compound	system	theory	remark	result
P substituting for Si at the Σ11 (113)[1-10] symmetric tilt grain boundary in fluorite NiSi2	substituting on the most open Si site, one solute atom per 0.72 nm²	DFT (r2SCAN)	not checked against measurements	bulk-to-segregation-site energy difference for the solute, substitutional in bulk NiSi$_{2}$ as reference (negative = exothermic segregation) -0.69 eV
S substituting for Si at the metastable form of the coincidence interface of Si-terminated NiSi2(111) with O-terminated α-quartz SiO2(0001)	one impurity atom per 0.88 nm², near-coincidence match of 7:4 surface cells, in-plane rotation 19.1°, misfit accommodated by straining SiO$_{2}$ 2.4% and 2.4%	DFT (PBEsol)	not checked against measurements; an idealized interface, with no sites tried inside the SiO2; the partner has distorted; the clean interface may be only metastable; the two sides sheared, so it depends on the coverage; the solute relaxes over 1 Å off that site	solute binding energy at the most stable site relative to a substitutional site in bulk NiSi$_{2}$, negative if bound -1.50 eV
Si substituting for Ni at the coincidence interface of Si-terminated NiSi2(111) with Ta-terminated WC-type TaN(0001)	substituting on the most compressed Ni site, one antisite atom per 0.88 nm², matched at 7:12 surface cells, rotated by 10.9°, TaN strained by -1% and -1%	DFT (r2SCAN)	not checked against measurements; an idealized interface, with no sites tried inside the TaN; the antisite atom relaxes over 1 Å off that site	bulk-to-segregation-site energy difference for the solute, substitutional in bulk NiSi$_{2}$ as reference (negative = exothermic segregation) -0.06 eV
B substituting for Si at the coincidence interface of Si-terminated NiSi2(111) with Ti-terminated TiN(111)	one solute atom per 0.88 nm², matched at 7:12 surface cells, rotated by 10.9°, TiN strained by -2.8% and -2.8%	RPBE	not checked against measurements; an idealized interface, with no sites tried inside the TiN	solute binding energy at the most stable site relative to a substitutional site in bulk NiSi$_{2}$, negative if bound -0.91 eV
Ni-for-Si substitution at the NiSi$_{2}$(111)/3C-SiC(111) coincidence-lattice interface with Si/Si terminations	substituting on the most compressed Si site, one antisite atom per 1.13 nm², matched at 9:13 surface cells, rotated by 13.9°, SiC strained by 2.9% and 2.9%	DFT (r2SCAN)	not checked against measurements; an idealized interface, with no sites tried inside the SiC	bulk-to-segregation-site energy difference for the solute, substitutional in bulk NiSi$_{2}$ as reference (negative = exothermic segregation) 1.04 eV